Calculated properties

Compound	Symmetry	Theory	max. atomic-sphere spin moment m_s [μ_B]
FeIrPd	P4/nmm	DFT (r2SCAN)	3.26